MgCuO2 (Cm, monoclinic) by PBE → density of states within about 0.4 eV of the Fermi level 0.594 states/eV per atom, spin polarisation near the Fermi level -54.98 %, largest spin moment on one atom 0.589 μB
thortveitite-type Cu2P2O7 by PBE → density of states within about 0.4 eV of the Fermi level 0.151 states/eV per atom, spin polarisation near the Fermi level -18.51 %, largest spin moment on one atom 0.634 μB
rubidium-intercalated graphite (RbC8), -1.5% strain applied along the [010] axis by r2SCAN (remark: doubtful) → density of states within about 0.4 eV of the Fermi level 0.174 states/eV per atom
In2SbBi (P4mm), +2.25% biaxial strain in the (001) plane by r2SCAN (remark: doubtful) → density of states within about 0.4 eV of the Fermi level 0.317 states/eV per atom
FeNiO2 (P3m1, trigonal) by revPBE → density of states within about 0.4 eV of the Fermi level 0.697 states/eV per atom, spin polarisation near the Fermi level -78.62 %, largest spin moment on one atom 3.639 μB
Cu2CoSnSe4 (Fmm2, orthorhombic) by r2SCAN → density of states within about 0.4 eV of the Fermi level 0.217 states/eV per atom, largest spin moment on one atom 2.181 μB
ZrTi3Se8 (P-4m2), -2% biaxial strain in the (100) plane by MS2 → density of states within about 0.4 eV of the Fermi level 0.347 states/eV per atom
Nb2MoN3 (P-6m2) by LAK → density of states within about 0.4 eV of the Fermi level 0.342 states/eV per atom